DFT results

compound	system	method	remark	result
bare W(110)	surface W atom (bonded to H and 10 W, and to C of the adsorbate; level with the adsorbate-free surface's top heavy atom) beside reacted thiophene (split into C4H4 (on W) and S (on W)), coverage 0.88 per nm²	PBEsol ΔSCF on r2SCAN+rVV10 geometries	its lab check passed, but had no case like this; other products may be lower	core-level W 4f7/2 binding energy (from the Fermi level, calibrated to one measured line) 31.27 eV; core-level W 4f7/2 binding-energy shift (relative to the substrate's own line) -0.12 eV
Se substituting for Sn in free-standing monolayer 1T-SnSe₂	-	HSE	not checked against measurements	formation energy when neutral (from solid Se and α-Sn) 2.10 eV; formation energy when neutral (Sn-rich) 2.71 eV; formation energy when neutral (Se-rich) 0.88 eV
H interstitial near Si₃N₄ on both polar faces of Al₀.₂₅Ga₀.₇₅N	5.0 Å into the amorphous Si3N4 from interface 1, the metal face, (0001), of Al0.25Ga0.75N against Si3N4, bonded to 1 N at charge +1, bonded to 1 Si at charge -1, Fermi level at the VBM of Al0.25Ga0.75N, against H2 molecules	r²SCAN	one site in one model; not checked against measurements	formation energy (charge 0) 1.89 eV; formation energy (charge -1) 2.99 eV
bare Ag(111)	ordered monolayer of the thiol C18H38S (R-SH → RS* + ½ H2, R = octadecyl), 3.97 molecules per nm², 2 per cell	BEEF-vdW on rev-vdW-DF2 geometries	not checked against measurements	work function of the uncoated surface 4.67 eV
bare Co(0001) slab	reaction AlMe3 → AlMe2* + Me* (AlMe3 = trimethylaluminium), in-plane cell area 0.84 nm²	rev-vdW-DF2//r2SCAN+rVV10	not checked against measurements	reaction energy (from the separated reactants to the adsorbed products) -1.63 eV
amorphous InGaZnO_x (In/Ga/Zn molar ratio 2/1/1)	Zn atom (neighbours O at 1.93, 1.95, 2.01 and 2.17 Å; nearest metal In at 2.97 Å; 2.18 Å from the defect) at an O vacancy (charge +1; the missing O was bonded to 3 In and 1 Zn; nearest metals In at 2.1 Å, Zn at 2.2 Å, In at 2.3 Å, In at 2.5 Å and Ga at 3.3 Å)	HSE06 on r2SCAN geometries	not checked against measurements; a learned potential made the glass; it may ionize in a larger cell; the isotropic part lacks core polarization; this form is never the stable one in HSE06	isotropic ⁶⁷Zn hyperfine coupling 36.8 MHz; principal ⁶⁷Zn hyperfine value (smallest in size) 35.2 MHz; principal ⁶⁷Zn hyperfine value (middle in size) 35.6 MHz; principal ⁶⁷Zn hyperfine value (largest in size) 39.6 MHz
P–Ba pair (neutral atoms, isolated)	lowest-energy state found, with respect to the isolated atoms	scalar-relativistic CCSD(T)	not checked against measurements	interaction energy (1.8 Å apart) 6.126 eV; interaction energy (2 Å apart) 1.742 eV; interaction energy (2.2 Å apart) -0.335 eV; interaction energy (2.4 Å apart) -1.179 eV
bare Si(100), with buckled dimers (p(2×2))	Ti atom (bonded to 4 O, and to 2 Si of the surface) of intact adsorbed Ti(OMe)4, coverage 0.85 per nm²	HSE06 ΔSCF on r2SCAN+rVV10 geometries	its lab check passed, but had no case like this; its calibration, in a metal, may not carry over; less sure, as electrons probably drifted into a level that the hole pulls down; less sure for a transition metal in a compound	core-level Ti 2p3/2 binding energy (from the vacuum level of the adsorbate-free surface, calibrated to one measured line) 461.88 eV